Formula; Symmetry; Case; Functional; Remark; Result; experimental value
uranium borocarbide; Cmcm, #63; neutral H interstitial, calculated in a cell of 24 atoms; HSE06; -; density of states N(E) averaged over approximately E_F ± 0.4 eV 0.633 states/eV per atom; -
CaNi4O8; R-3m, #166; P dopant on an O site (site 2 of 2), 12.5% P-doped; TASK; doubtful: the cells may differ in a second way, such as a distortion that only some of them made, so their differences needn't come from the stated change; highest spin moment of any atom 0.797 μ_B; -
Ga2AlAsTe3; Cm; (010) surface, 10.2 Å film; HSE03; -; valence band maximum below the vacuum level 5.18 eV; -
ruthenium; -; substitutional Be impurity, 1 of 36 replaced; r²SCAN+rVV10; -; density of states N(E) averaged over approximately E_F ± 0.4 eV 0.795 states/eV per atom; -
Mg3CdSe4; P-43m; neutral Cd-on-Mg antisite, 32-atom cell, from the pure elements; PBEsol; -; energy of formation 1.30 eV; -
AlCu12Ti3; Fmm2, #42; -; PET-MAD-S 1.6 (machine-learned potential); -; atomic volume 12.5 Å3/atom; -
SSe3Te2Zr3; P3m1, #156; Sc dopant on a Zr site (site 3 of 3), 1 of 12 replaced; rVV10; -; ΔE_sub -0.29 eV; -
Sc3IrO7; C2221; neutral Sc-on-Ir antisite, 44-atom cell; r²SCAN; "not the ground state; doubtful: the average over energy may be far from the value at the Fermi level itself, and can even change the other way"; "density of states N(E) averaged over approximately E_F ± 0.4 eV 0.144 states/eV per atom; spin polarization P close to the Fermi level -47.11 %"; -
Cu3Au-type Ir3Ti; -; Cr dopant on a Ti site, 1 of 8 replaced; SevenNet-l3i5 (machine-learned potential); -; ΔE_sub 2.12 eV; -
cinnabar-type cadmium telluride; P3121, #152; Mo dopant on a Cd site, 1 of 12 replaced; HSE06; doubtful; theoretical maximum bandgap in the neighbourhood of the Fermi energy 0.373 eV; undoped CdTe (cubic, F-43m): band gap = 1.45 eV
Mo3S7TeW; Pm, #6; Nb dopant on a Mo site (site 2 of 3), 1 of 12 replaced; HSE06+D3(BJ); doubtful: it includes the strain energy of another functional's geometry; ΔE_sub -0.45 eV; -
NiYZn3; P21/m, #11; -; r²SCAN+rVV10; -; theoretical E_gap 0.00 eV; -